| crystal | space group | case | theory | remark | net moment [μB/atom] |
|---|---|---|---|---|---|
| Co2Ni | Pnma | - | vdW-DF-C09 | - | 1.29 |
| FeMnNi3 | Cmcm | under 10 GPa | DFT (LDA) | - | 1.59 |
| MgMnRu2 | R-3m | (0001) biaxial strain, ε = +1.5% | BEEF-vdW | - | 0.00 |
| UPt2Sn | P6_3/mmc | (0001) biaxial strain, ε = +2.4% | DFT-PBEsol | - | 0.32 |
| PbMn2F6 | P-31m | AFM, alternating (11-20) planes | optB88-vdW+U+SOC | - | 0.00 |
| CdMnSn | P4/nmm | - | DFT-HSE06 | not the ground state | 0.00 |
| EuZnSbF | P4/nmm | +0.75% shear deformation between [001] and [100] | DFT-PBEsol | - | 1.73 |
| Fe5Al3 | Cmmm | - | DFT-HSE06 | doubtful: the cells may be in different spin or electronic states, so their differences needn't come from the stated change | 1.57 |